Computed values

crystal, symmetry, case, functional, remark, result
bare Ru(0001), -, "reaction [C4H4S]* + Ru(tmm)(CO)3 → [C4H4S]Ru(tmm)(CO)2* + CO (Ru(tmm)(CO)3 = tricarbonyl(trimethylenemethane)ruthenium) at a full inhibitor layer of thiophene (bound by thiophene → C4H4S*; 2.5 per nm²), less one molecule per cell,, 1.57 nm² cell, gas at 10 Pa", transition-state theory on optB88-vdW//r2SCAN+rVV10, "not checked against measurements; from a constrained structure, not a true saddle; the top may be a constrained point on the way into the layer; with estimated vibrations", "common logarithm of the forward reaction rate coefficient (per second, from the adsorbed state) at 250 °C 7.3"
C absorbed interstitially just beneath the CoAl(110) surface with Al/Co termination, -, "most stable subsurface site at depths of 2.15 to 4.3 Å, 1.5 C per nm²", RPBE on rescaled rev-vdW-DF2 geometries, "the same calculation in rev-vdW-DF2 missed its lab check on pure metals; a whole plane shifted sideways, so it may depend on the slab's size", "absorption energy (C referenced to gas-phase CH4 − 2 H2, negative = exothermic) 4.17 eV; energy relative to adsorbed C 2.24 eV"
α-cristobalite SiO2(101) terminated by 4.9 non-geminal single silanol groups per nm², -, "reaction O-ZrCl3* + H2O + H2O → O-ZrCl2(OH)* + HCl + H2O (co-reactant's ligand exchange; following O-H* + ZrCl4 → O-ZrCl3* + HCl; the grafted Zr is bonded to one O and one OH of the surface), 1.63 nm² surface cell", transition-state theory on rev-vdW-DF2//r2SCAN+rVV10, r2SCAN+rVV10 missed its lab check on barriers; the products lie above the transition state, "log k (base 10, s⁻¹) referenced to the adsorbed state, T = 100 °C -0.5; log k (base 10, s⁻¹) referenced to the adsorbed state, T = 200 °C 2.5; log k (base 10, s⁻¹) referenced to the adsorbed state, T = 300 °C 4.6; log k (base 10, s⁻¹) referenced to the adsorbed state, T = 400 °C 6.0"
gas-phase dissociative attachment (e + SiH2(OSiH3) → SiH3O⁻ + SiH2), -, -, ωB97M-V//ωB97X-D3(BJ), not checked against measurements, "Eth (thermochemical, 0 K) 1.15 eV"
an adlayer of NH on Mo/N-terminated β-Mo2N(001), -, 1.08 nm² cell, optB88-vdW//rev-vdW-DF2, not checked against measurements, "adsorbate formation energy averaged over the layer, 0.9 nm⁻², with chemical potentials set by NH3(g) and H2(g) -0.90 eV; adsorbate formation energy averaged over the layer, 3.7 nm⁻², with chemical potentials set by NH3(g) and H2(g) -0.68 eV; adsorbate formation energy averaged over the layer, 5.6 nm⁻², with chemical potentials set by NH3(g) and H2(g) -0.41 eV; adsorbate formation energy averaged over the layer, 6.5 nm⁻², with chemical potentials set by NH3(g) and H2(g) -0.33 eV; adsorbate formation energy averaged over the layer, 16.7 nm⁻², with chemical potentials set by NH3(g) and H2(g) 0.43 eV"
interstitial C at the B20 CoSi(001)/N-terminated TiN(111) interface, -, "lowest-energy site, one solute atom per 1.15 nm², 6:15 surface unit cell match, twist angle 0°, TiN strain 1.5% and -2.4%", r2SCAN meta-GGA, "an idealized interface, with no sites tried inside the TiN; may not be fully relaxed; the host has moments that may be an artifact; the interface was relaxed in a higher electronic state", nearest N neighbour distance from the C solute 1.40 angstrom; nearest Si neighbour distance from the C solute 1.84 angstrom; C solute charge from Bader analysis -1.15 e; Voronoi cell volume of the C solute 8.6 Å3
a-HfO2/a-In2O3 stack, -, O atom (bonded to 4 In at 2.13 to 2.34 Å; 1.0 Å into the amorphous In2O3 from the interface) in a stack, HSE06 hybrid DFT, one small model of the interface, net charge on O from ground-state IAO population analysis -0.80 e
COOH* → COH* + O* on Mo(110), -, -, RPBE//rev-vdW-DF2, -, activation barrier relative to the adsorbed reactant 0.34 eV
gaseous Fe(chd)(CO)2, -, "name: dicarbonyl(1,3-cyclohexadiene)iron", ωB97X-D3(BJ), a ground state's spin is unsure, center-to-ligand d_min(Fe–C) 1.775 angstrom; longest Fe(center)–C(ligand) distance 2.078 angstrom; C–Fe–C angle 100 deg; smallest C-Fe-chd angle 121 degrees; largest C-Fe-chd angle 122 degrees
bixbyite In2O3, Ia-3, "C on O's site, charge -1, 1 unpaired electron, no free-carrier scattering, 1e20 defects/cm³", PBEsol (partly with r2SCAN force constants) + T-matrix and Boltzmann transport, the same calculation in r2SCAN missed its lab check on dopants that give free carriers; the defect's scattering is probably a little low; leaves out scattering by the defect's spin or reorientation; the change in the bonds probably reaches beyond the atoms calculated, lattice contribution to the thermal conductivity at 200 K 18.3 W/mK; lattice contribution to the thermal conductivity at 400 K 8.47 W/mK; lattice contribution to the thermal conductivity at 600 K 5.76 W/mK
corundum-type gallium(III) oxide, -, "substitutional fluorine impurity at the oxygen site (F_{O}), q = +1", r2SCAN meta-GGA, -, shortest F–Ga distance around F (×2) 2.03 angstrom; spring constant along the F–Ga axis for each of the 2 nearest Ga atoms 2.2 eV/Å²; fluorine–gallium separation for the 3rd to 4th closest neighbouring gallium atoms 2.29 angstrom; k_stretch(F–Ga) for the 3rd–4th nearest Ga -0.8 eV/Å²
a-InGaZnO4 obtained at a quenching rate of 270 K ps⁻¹, -, "In atom (bonded to 6 O; to 5 O without the defect; 2.81 Å from the defect) at interstitial H (charge -1; as a hydroxyl; nearest metals In at 2.5 Å, In at 2.5 Å, In at 2.8 Å, Zn at 2.8 Å and In at 3.0 Å)", r2SCAN meta-GGA, "not checked against measurements; a learned potential made the glass; metals trap two of the electrons, and in HSE06 such forms are almost never as stable as charge +1; without the cell's charged background, about 0.2 eV higher per unit of positive charge; with the core hole its sign may differ", "initial-state contribution to the In 1s binding energy shift from the average over In atoms in the defect-free film -0.02 eV; ΔEB(In 1s, initial state) with respect to the same site in the defect-free cell -0.04 eV"
"β-Si3N4(0001) with 6.0 OH and 6.0 NH per nm², in which Cl has replaced 0.7 OH per nm²", -, "reaction OH(surface) + 1/2 Cl2(g) → Cl(surface) + 1/2 O2(g) + 1/2 H2(g), 1.50 nm² surface cell", RPBE//r2SCAN+rVV10, not checked against measurements; the starting surface has a lower form, average ΔE of reaction over the coverage range from zero to the present coverage 1.74 eV
hydroxylated monoclinic ZrO2 (-111) surface with a bridging OH density of 4.5 nm⁻², -, "HfCl4 adsorbed on a full inhibitor layer of butanethiol (bound by BuSH + OH* → C4H9S* + H2O; 3.0 per nm²), 1.33 nm² supercell", transition-state theory on optB88-vdW//r2SCAN+rVV10, not checked against measurements; with estimated vibrations, Arrhenius activation energy of molecular desorption at 250 °C 2.25 eV; log10 of the rate coefficient for molecular desorption in s⁻¹ at 150 °C -9.6; log10 of the rate coefficient for molecular desorption in s⁻¹ at 250 °C -4.4; log10 of the rate coefficient for molecular desorption in s⁻¹ at 350 °C -1.0
"F-covered RuAl(110) at a coverage of 8.0 F atoms/nm², starting from the clean surface", -, "removal of one surface atom as RuF5(g), 1.00 nm² surface cell", r2SCAN+rVV10, "not checked against measurements; a rebuilt layer, which a real surface needn't reach; an upper bound; its electronic state is in doubt; r2SCAN+rVV10's magnetism here may be an artefact", "minimum removal energy over the sites sampled, any ligands coming from the surface 14.32 eV"
gaseous RuOI, -, name: iodooxoruthenium, ωB97M-V//ωB97X-D3(BJ), not checked against measurements; a ground state's spin is unsure; spin-contaminated; lacks the spin-orbit correction, vertical ionization potential 9.24 eV